First-principles data

α-cristobalite-type SiO2(101) with 4.9 CH3/nm² attached to surface silicon atoms, F atom (in C4F6; bonded to C; F-C 1.37 Å; one of 3 alike) of reacted hexafluorobutadiene (turned into C5H3F6 (with CH3 from the slab, on Si)), coverage 0.61 per nm² | HSE06 ΔSCF on r2SCAN+rVV10 geometries (remark: not checked against measurements; other products may be lower) | F 1s core-level shift vs. the mean of the 6 F atoms bonded to C in gas-phase C4F6: -2.42 eV
metathesis reaction RhCl(CO)2 + GeH4 → RhH(CO)2 + GeH3Cl in the gas phase | PBE0-D3(BJ)//ωB97X-D3(BJ) (remark: not checked against measurements) | enthalpy change at 298 K from the separated reactants to the singlet activated complex of step 1 of 2: -72.1 kJ/mol
zirconium nitride (ZrN) (No. 225), Mn replacing Zr at the metal-centered coherent twin boundary (cations on the twin plane), (111), | r2SCAN | m_Mn at the fault-plane nearest site: 4.00 Bohr magnetons | local magnetic moment on Mn in the bulk-like region away from the fault: 4.14 Bohr magnetons
a-InGaZnO (In:Ga:Zn = 1:4:1), Ga atom (with a share of the trapped electrons; neighbours O at 1.91, 1.95 and 1.95 Å; nearest metal Ga at 2.48 Å; 4.45 Å from the defect) at an O vacancy holding one H (charge -1; as H on metal; the missing O was bonded to 1 In and 3 Ga; nearest metals Ga at 1.8 Å, Ga at 2.0 Å, In at 2.5 Å, Ga at 2.5 Å and Ga at 3.1 Å) | r2SCAN ΔSCF (remark: not checked against measurements; a learned potential made the glass; metals trap two of the electrons, and in HSE06 such forms are almost never as stable as charge +1; without the cell's charged background, about 0.2 eV higher per unit of positive charge) | XPS chemical shift ΔE_b of the Ga 2p level relative to its mean in the defect-free film: -0.60 eV
GaSb (F-43m) with P on 3.12% of the Sb sites (5.5×10²⁰ cm⁻³), periodic array of neutral dopants, at the undoped r2SCAN+rVV10 lattice, no spin-orbit coupling | r2SCAN (remark: not checked against measurements) | dopant scattering strength for electrons 0.14 eV from the band edge at scattering vector 0.89 Å⁻¹, as rms matrix element times cell volume: 110 eV Å³
Mo segregated to the coincidence interface between W(001) and TiN(001), one solute atom per 0.80 nm², matched at 8:9 surface cells, rotated by 45°, TiN strained by -0.2% and -0.2% | r2SCAN (remark: this method missed its lab check; an idealized interface, with no sites tried inside the TiN) | Rice-Wang ΔW_sep per solute, solute retained on the cleaved W surface (< 0 embrittling): -0.38 eV | change in ideal work of separation per area, solute remaining on the W surface: -0.08 J/m2
bare Ge(100) in the p(2×2) buckled-dimer reconstruction, Al atom (bonded to 3 C, and to 2 Ge of the surface) of intact adsorbed AlMe3, coverage 0.78 per nm² | r2SCAN+rVV10 (remark: at best metastable, as a reacted form is lower) | Al-C bond length (min): 1.95 angstrom | longest Al–C bond length: 2.29 angstrom | minimum Al–Ge bond distance to the substrate: 2.69 angstrom | length of the longest bond from aluminum to surface germanium: 2.70 angstrom | height relative to the topmost heavy atom of the surface before adsorption: 1.0 angstrom
wurtzite GaN (P63mc), S on N's site next to a vacancy of Ga, net spin 2 μB at charge 0 and 1 μB at charge -1 | r2SCAN | generalised configuration coordinate offset ΔQ between the 0 and -1 charge states: 1.51 amu^½ Å | maximum atomic displacement between charge states 0 and -1: 0.09 angstrom
nickel disilicide (NiSi2) (No. 225), rhodium atom occupying a silicon lattice site (Rh(Si)), rich limits set by the pure elements or spontaneous vacancies, ignoring other compounds | optB86b-vdW on r2SCAN geometries (remark: not checked against measurements; may not be converged with the cell's size) | dissolution energy of Rh from bulk Rh (Ni-rich): -1.38 eV | dissolution energy of Rh from bulk Rh (Si-rich): -0.89 eV
silicon (Si), zinc–tellurium complex (Zn(Si)–Te(Si)), in its lowest form at each charge | r2SCAN | P_min (q = 0), lowest principal value of the elastic dipole tensor P_ij (P > 0 for expansion): 7.3 eV | P_2 (q = 0), elastic dipole tensor eigenvalue with P_1 ≤ P_2 ≤ P_3 (positive for expansion): 8.8 eV | highest principal component of the elastic dipole tensor, P_max (charge state 0, positive for expansion of the host): 8.8 eV
reaction SiCl4* → SiCl3* + Cl* on Si-terminated TaSi2(10-12) precovered with 6.5 CH3 per nm², 1.53 nm² cell | harmonic transition-state theory on RPBE//rev-vdW-DF2 (remark: the surface itself rearranges; the barrier may be too low, as DFT didn't follow the whole path; may be too fast, as any rise to the separated fragments isn't counted; the reactant is unbound in this method, so this means little) | log10(k_1/s⁻¹), forward step, T = 200 °C: -0.3 | log10(k_1/s⁻¹), forward step, T = 300 °C: 2.1 | log10(k_1/s⁻¹), forward step, T = 400 °C: 3.8
single Ru adatom at the triangular-microfacet B-type step edge of Ru(0001), Ni-substituted at every third edge site | transition-state theory on r2SCAN+rVV10 with PBEsol's prefactor (remark: this method missed its lab check on barriers; the program warned about an electronic state; functionals disagree on its spin; the slab's magnetism may be an artefact; the added element's arrangement is assumed) | per-path rate constant for interlayer hopping down the step at 25 °C: 20 s⁻¹ | per-path rate constant for interlayer hopping down the step at 100 °C: 3400 s⁻¹ | per-path rate constant for interlayer hopping down the step at 250 °C: 1.2e+06 s⁻¹ | per-path rate constant for interlayer hopping down the step at 400 °C: 3.2e+07 s⁻¹
amorphous ternary oxide containing gallium and zinc in a mole ratio of 1 to 2, O atom (bonded to 1 Ga and 2 Zn at 1.88 to 1.89 Å), defect-free, quenched sample 6 | HSE06 on r2SCAN geometries (remark: such values missed their lab check; a learned potential made the glass; the sign means little, as η is near 1) | ¹⁷O NMR quadrupolar coupling parameter C_Q: 3.81 MHz
aqueous conversion of [Cd(C2O4)2(H2O)2]²⁻ (distorted octahedral, singlet, ligand bound by 4 carboxyl O) to [Cd(C2O4)2(H2O)]²⁻ (trigonal bipyramidal, singlet, ligand bound by 4 carboxyl O), balanced by liquid water; ligand, in any protonation state: oxalate | r2SCAN-D4/SMD//B3LYP-D4 with no outer waters (remark: not checked against measurements) | standard-state Gibbs free energy change (25 °C): 1.3 kJ/mol
fluorinated m-HfO2(-111) (18.3 F/nm²), one impact of a neutral 25 eV He atom, incident along the normal, aimed at a point 0.1 Å from the highest Hf atom, on a line that passes 0.54 Å from F 1.8 Å above the top and 0.10 Å from Hf at the top, slab at 0 K, at the moment of the greatest force on the projectile | PBEsol on r2SCAN geometries (remark: not checked against measurements; one trajectory, not a mean) | relative potential energy (reference: substrate at rest, projectile far from the surface): 13.70 eV
gas-phase dissociative ionization e⁻ + ZnMe(SiCl3) → ZnMe⁺ + SiCl3 + 2 e⁻ | CCSD(T)//ωB97X-D3(BJ) (remark: not checked against measurements) | thermodynamic energy threshold E_thr at 0 K: 10.43 eV
one H2S molecule on free-standing graphene with a six-atom hole (one ring), dissociated and chemisorbed | r2SCAN+rVV10 (remark: one such state, which may not be the lowest) | max. atomic displacement (sheet): 0.16 angstrom | total magnetization: 0.00 Bohr magnetons | m_opp,max within the PAW sphere: 0.55 Bohr magnetons | magnitude of the largest atomic moment in its PAW sphere: 0.55 Bohr magnetons
Mg replacing Cu at the (211) twin in θ-phase CuAl2, 2.71 solute atoms per nm² | r2SCAN + Landauer transport (remark: this method missed its lab check on pure metals' clean boundaries; may include another fault beside the boundary; a lower, rearranged form isn't counted; may not be converged) | solute contribution to the specific grain boundary resistance: 0.066 fΩ m² | specific resistance: 0.980 fΩ m² | mean electron reflection probability: 48.2 % | Landauer conductance per unit area: 0.4921 ×10¹⁵ S/m²
SnO2 (P42/mnm) with S on 1.04% of the O sites (5.7×10²⁰ cm⁻³), periodic array of neutral dopants, at the undoped r2SCAN lattice, site symmetry m, no spin-orbit coupling | LAK on r2SCAN geometries (remark: not checked against measurements) | calculated E_C − E_V of the undoped host: 2.185 eV
amorphous ternary oxide containing indium and zinc in a mole ratio of 2 to 1, O atom (bonded to 2 In and 2 Zn; 3.24 Å from the defect) at interstitial H (charge -1; as H on metal; nearest metals Zn at 1.6 Å, Zn at 2.2 Å, Zn at 2.7 Å, In at 2.8 Å and Zn at 3.0 Å) | HSE06 on r2SCAN geometries (remark: such values missed their lab check; a learned potential made the glass; usually not the lowest form at this charge; includes a lasting rearrangement of the glass) | ¹⁷O NMR quadrupolar coupling parameter C_Q: -3.22 MHz
AlP (F-43m) with 6.25% of the Al atoms replaced by C (1.5×10²¹ cm⁻³), periodic array of neutral dopants, at the undoped r2SCAN lattice, no spin-orbit coupling | TASK on r2SCAN geometries (remark: not checked against measurements) | magnetic moment per dopant atom: 0.94 Bohr magnetons | spin magnetic moment at the C site: 0.14 Bohr magnetons | magnetic moment on the ligands of C: 0.18 Bohr magnetons
bare amorphous Al2O3, etch step COF2(g) → COF (on 1 Al and 1 O) + F (on 1 Al), with the surface's O-Al parted (COF2 breaking its C-F bond), 1.11 nm² cell | rev-vdW-DF2//r2SCAN+rVV10 (remark: not checked against measurements; one patch of a glass that a learned potential made; the path starts from an adduct; the saddle covers only a later part of the step) | energy barrier from the adsorbed reactants to the transition state: 0.02 eV | transition-state energy relative to the separated reactants: -1.49 eV
ferroelectric o-phase (Pca21) Hf0.5Zr0.5O2 (001) layer between two grounded Ta-terminated TaN (111) contacts, 8 cation planes thick, ordered alloy, rock-salt TaN strained to fit the film, abrupt single-domain model, polarization counted from cubic fluorite, with 1/2 O added for each outermost cation at its top interface, polarized toward the top interface, planes counted from the interface that the polarization points away from | r2SCAN+rVV10 (remark: not checked against measurements; an electrode reconstructed) | DOS(E_F) of cation plane 1: 0.27 per eV per cation | DOS(E_F) of cation plane 2: 0.015 per eV per cation | DOS(E_F) of cation plane 3: 0.0016 per eV per cation | DOS(E_F) of cation plane 4: 0.00016 per eV per cation | DOS(E_F) of cation plane 5: 8e-05 per eV per cation | DOS(E_F) of cation plane 6: 0.00090 per eV per cation
amorphous Al2O3 with an amorphous ZrO2 overlayer, O atom (bonded to 3 Zr at 2.01 to 2.19 Å; 2.5 Å from the defect's centre; 0.7 Å into the amorphous ZrO2 from the interface) at an O vacancy (charge 0; 1.9 Å into the amorphous ZrO2 from the interface) in a stack | HSE06 (remark: one small model of the interface) | ground-state intrinsic atomic orbital (IAO) charge on the oxygen atom: -0.74 e